Computed values

With GGA-PBEsol, we obtain for the (11-20) surface of CdHgSe2 (P3m1) (4.3 Å film) a calculated smallest direct gap of 1.762 eV.
With TPSS, we obtain for SnBiSbTe₄ (R3m, #160) a calculated smallest direct gap of 0.287 eV.
With HSEsol, we obtain for ordered Mg₀.₇₅Zn₀.₂₅O(110) (P4/mmm, #123) (6.3 Å thick film) a calculated smallest direct gap of 4.578 eV.
Calculations on a sheet of InGaSSe (R3m, #160) (3-layer slab) with HSE06@PBE yield a calculated smallest direct gap of 1.537 eV.